Calculated properties

We ran LAK on Be2 F3 H1 (C2, no. 5) (remark: doubtful: it includes the strain energy of another functional's geometry) and found that its energy of mixing from BeH2 and BeF2 in the I-42d structure is 24.44 meV/atom.